DFT results

bulk HfO2 in P21/c, etch reaction HfO2(s) + 4 Hacac(g) → Hf(acac)4(g) + 2 H2O(g) / HSE06-D3(BJ)//r²SCAN+rVV10 (remark: only r2SCAN+rVV10 has a lab check's verdict) / overall reaction energy per atom removed: 0.32 eV
bulk Ga2O3 in C2/m, etch reaction 1/2 Ga2O3(s) + 3 Htfac(g) → Ga(tfac)3(g) + 1.5 H2O(g) (tfac = trifluoroacetylacetonate) / ωB97M-V//r²SCAN+rVV10 (remark: only r2SCAN+rVV10 has a lab check's verdict) / overall reaction energy per atom removed: -0.29 eV
bulk solid HfF4 in C2/c, etch reaction HfF4(s) + PEt3(g) → HfF4(PEt3)(g) / r²SCAN+rVV10 / overall reaction energy per atom removed: 1.66 eV
amorphous-phase HfO2, θ(F) = 6.7 nm⁻², reaction Hf* + 4 F* + 2 H(Me2amd)(g) → Hf vacancy + HfF2(Me2amd)2(g) + 2 HF(g) (Me2amd = N,N'-dimethylacetamidinate) at a top Hf atom (originally bonded to 5 F and 1 O), A = 1.19 nm² per surface cell / ωB97M-V//r²SCAN+rVV10 (remark: r2SCAN+rVV10 missed its lab check on which materials etch; one patch of a glass that a learned potential made; the surface is metastable, as it has a lower form) / overall reaction energy per atom removed: 5.01 eV